reaction [Ni(NH3)5(H2O)]²⁺ + NH3 ⇌ [Ni(NH3)6]²⁺ + H2O in aqueous solution by r2SCAN-D4/SMD//B3LYP-D4 with no outer waters (remark: the same calculation in ωB97M-V/SMD missed its lab check; the method's mean absolute error on like measurements is 8.8 log units) => log10 of the complex formation constant at 25 °C 2.0
aqueous-phase complex formation step [MoF2(H2O)4]⁺ + F⁻ ⇄ [MoF3(H2O)3] + H2O by r2SCAN-D4/SMD//B3LYP-D4 with no outer waters (remark: the same calculation in ωB97M-V/SMD missed its lab check; the method's mean absolute error on like measurements is 8.8 log units) => log10 of the complex formation constant at 25 °C 16.8
the aqueous equilibrium [Ag(CN)(H2O)2] + CN⁻ ⇌ [Ag(CN)2]⁻ + 2 H2O, ligand, in any protonation state: cyanide by ωB97M-V/C-PCM//B3LYP-D4 with no outer waters (remark: the same calculation in ωB97M-V/SMD missed its lab check) => log10 of the complex formation constant at 25 °C 15.2
reaction [Fe(NH3)4(H2O)2]²⁺ + NH3 ⇌ [Fe(NH3)5(H2O)]²⁺ + H2O in aqueous solution by r2SCAN-D4/SMD//B3LYP-D4 with no outer waters (remark: the same calculation in ωB97M-V/SMD missed its lab check; the method's mean absolute error on like measurements is 8.8 log units; a species may have a lower form) => log10 of the complex formation constant at 25 °C 2.1
reaction [Co(NH3)2(H2O)4]²⁺ + NH3 ⇌ [Co(NH3)3(H2O)3]²⁺ + H2O in aqueous solution by ωB97M-V/C-PCM//B3LYP-D4 with no outer waters (remark: the same calculation in ωB97M-V/SMD missed its lab check) => log10 of the complex formation constant at 25 °C 3.8
aqueous equilibrium [Sr(H2O)9]²⁺ + C2H4O7P2⁴⁻ ⇌ [Sr(C2H4O7P2)(H2O)5]²⁻ + 4 H2O, ligand, in any protonation state: 1-hydroxyethane-1,1-diphosphonate by r2SCAN-D4/SMD//B3LYP-D4 with no outer waters (remark: the same calculation in ωB97M-V/SMD missed its lab check; the method's mean absolute error on like measurements is 8.8 log units) => log10 of the complex formation constant at 25 °C 18.7
replacement of H2O in [MoF4(H2O)2] by F⁻ to form [MoF5(H2O)]⁻ in aqueous solution by ωB97M-V/SMD//B3LYP-D4 with no outer waters (remark: this method missed its lab check; the method's mean absolute error on like measurements is 8.1 log units; a structure keeps a stray imaginary mode) => log10 of the complex formation constant at 25 °C 18.8, standard Gibbs free energy of reaction at 25 °C -107.3 kJ/mol
[Hg(NH3)(H2O)5]²⁺ + NH3 = [Hg(NH3)2(H2O)3]²⁺ + 2 H2O (aqueous) by PBE0-D3(BJ)/SMD//B3LYP-D4 with no outer waters (remark: the same calculation in ωB97M-V/SMD missed its lab check; the method's mean absolute error on like measurements is 8.8 log units) => log10 of the complex formation constant at 25 °C 14.4
aqueous equilibrium [Ce(H2O)9]⁴⁺ + C4H4O6²⁻ ⇌ [Ce(C4H4O6)(H2O)6]²⁺ + 3 H2O, ligand, in any protonation state: L-tartrate by ωB97M-V/C-PCM//B3LYP-D4 with no outer waters (remark: the same calculation in ωB97M-V/SMD missed its lab check) => log10 of the complex formation constant at 25 °C 41.3
aqueous complexation reaction [Ru(H2O)6]3+ + C3H3NS = [Ru(C3H3NS)(H2O)5]3+ + H2O, ligand, in any protonation state: thiazole by LC-ωPBE-D3(BJ)/SMD//B3LYP-D4 with no outer waters (remark: the same calculation in ωB97M-V/SMD missed its lab check; the method's mean absolute error on like measurements is 8.8 log units) => log10 of the complex formation constant at 25 °C 8.5
binding of F⁻ to [SnF5(H2O)]⁻ in water to give [SnF6]²⁻ and H2O by DLPNO-CCSD(T)/CBS//B3LYP-D4 plus ωB97M-V/SMD solvation with no outer waters (remark: the same calculation in ωB97M-V/SMD missed its lab check; the method's mean absolute error on like measurements is 9.5 log units) => log10 of the complex formation constant at 25 °C 18.8
aqueous complex formation ([Cu(H2O)6]^2+ + C2H3O3^- = [Cu(C2H3O3)(H2O)4]^+ + 2 H2O), ligand, in any protonation state: glycolate by ωB97M-V/SMD//B3LYP-D4 with no outer waters (remark: this method missed its lab check; the method's mean absolute error on like measurements is 8.1 log units) => log10 of the complex formation constant at 25 °C 8.7, standard Gibbs free energy of reaction at 25 °C -49.6 kJ/mol